We ran PBE+D3(BJ) on a sheet of BiAsSeTe2 in R3m (3 layers) (remark: doubtful) and found that its ionization potential is 4.96 eV.

We ran DFT-LDA on a 2D sheet of r-boron nitride in #160 (4-layer) (remark: doubtful) and found that its ionization potential is 5.75 eV.

We ran HSEsol on the (10-10) surface of magnesium zinc cadmium oxide Mg₃Zn₂CdO₆ in #157 (5.0-Å-thick slab) and found that its ionization potential is 6.90 eV.

When the (11-20) surface of gallium aluminum nitride GaAlN₂ in #166 (7.3-Å-thick slab) is calculated with DFT (PBEsol), the ionization potential is 4.57 eV.

When the (110) surface of carbon (C) in #227 (hydrogen-terminated film, 5.0 Å thick) is calculated with HSE06@PBE, the ionization potential is 4.11 eV.

When the (11-20) surface of lithium scandium sulfide LiScS₂ in #166 (5.5-Å-thick slab) is calculated with DFT (PBE), the ionization potential is 4.89 eV.

We ran rSCAN on a 2D sheet of Ga₆Te₂Se₃S and found that its ionization potential is 5.95 eV.

We ran HSE06 hybrid DFT on rutile germanium(IV) oxide(100) in #136 (4.4-Å-thick slab) and found that its ionization potential is 9.89 eV.

When the (100) surface of gallium aluminum tungsten oxide GaAlWO₆ in #113 (4.6-Å-thick slab) is calculated with PBE0@PBE, the ionization potential is 9.38 eV.

We ran PBE0@PBE on a 2D sheet of Bi₂Sb₂SeTe₄S (remark: doubtful) and found that its ionization potential is 6.08 eV.

When elpasolite Cs₂KScCl₆(110) (7.8-Å-thick slab) is calculated with DFT-LDA, the ionization potential is 6.59 eV.

We ran DFT (PBEsol) on CdHgSTe(11-20) in #156 (4.5-Å-thick slab) and found that its ionization potential is 5.45 eV.

We ran HSE06@PBE on a 2D sheet of tungsten molybdenum selenide WMoSe₄ in #51 (4-layer) and found that its ionization potential is 5.01 eV.

We ran HSE06 hybrid DFT on a 2D sheet of Sb₄Se₃Te₃ (remark: doubtful) and found that its ionization potential is 5.27 eV.

In the lab, BaS (cubic, Fm-3m) shows an ionisation energy of 4.9 eV (298 K, photoelectric threshold). When NaCl-type barium monosulfide(110) (13.7-Å-thick slab) is calculated with DFT (PBEsol), the ionization potential is 3.85 eV.

We ran PBE0@PBE on the (100) surface of SnSiO4 in Pmn21 (8.9 Å film) and found that its ionization potential is 8.16 eV.

We ran DFT-LDA on a 2D sheet of indium gallium selenide InGaSe₂ in #160 (1 layer thick) (remark: doubtful) and found that its ionization potential is 6.23 eV.

When delafossite LaCuO₂(10-10) in #166 (6.7-Å-thick slab) is calculated with r²SCAN+D4, the ionization potential is 3.84 eV.

When Ge₃Si(10-10) in #186 (hydrogen-terminated film, 7.0 Å thick) is calculated with HSE06@PBE, the ionization potential is 4.95 eV.

When a 2D sheet of Sn₂SiGeSe₆S₂ is calculated with PBEsol+D3(BJ), the ionization potential is 5.82 eV.

When Al₃P₂As(100) in #31 (7.9-Å-thick slab) is calculated with RPBE, the ionization potential is 5.58 eV.

When a (11-20) surface slab of gallium aluminum antimonide Ga₃Al₂Sb₅ (thickness ≈ 9 Å, indexed as {110} in the underlying cubic cell, P substituted for the outermost Sb) is calculated with DFT (PBE), the ionization potential is 4.96 eV.

We ran HSE06 hybrid DFT on a sheet of 2H-WSSe in P63mc (3 layers) (remark: doubtful) and found that its ionization potential is 4.09 eV.

We ran DFT (PBEsol) on a sheet of AlN and found that its ionization potential is 5.42 eV.

When the (111) surface of vacancy-ordered double perovskite cesium hexabromostannate(IV) in #225 (6.2-Å-thick slab) is calculated with vdW-DF-cx, the ionization potential is 6.07 eV.

When In₂SeS(100) in #31 (6.1-Å-thick slab) is calculated with DFT (PBE), the ionization potential is 5.31 eV.

We ran r2SCAN meta-GGA on a (11-20) surface slab of cadmium zinc sulfide CdZn₃S₄ (≈8-Å-thick layer with the outermost S substituted by O, indices in the ordered crystal's lattice basis) and found that its ionization potential is 6.19 eV.

In experiments on MgO (Fm-3m), the ionisation energy is 6.7 eV (MIES). When the (110) surface of MgO in Fm-3m (11.9 Å film) is calculated with DFT-LDA, the ionization potential is 4.97 eV.

When a 2D sheet of GST-124 (GeSb₂Te₄) is calculated with DFT (PBEsol), the ionization potential is 4.83 eV.

We ran PBE+D3(BJ) on a 2D sheet of Hf₃S₅Se in #8 (1 layer thick) and found that its ionization potential is 6.06 eV.

We ran DFT (PBE) on the (110) surface of CSi2 in Imma (6.4 Å film) and found that its ionization potential is 4.97 eV.

We ran RPBE on Sn₂SSe(100) in #31 (8.2-Å-thick slab) and found that its ionization potential is 4.96 eV.